r2SCAN+rVV10 run on Ba3SrGa4Si4 (P-6m2) (remark: doubtful: it includes the strain energy of another functional's geometry) finished: mixing enthalpy with respect to P-6m2 SrGaSi and P-6m2 BaGaSi = 7.249 meV atom⁻¹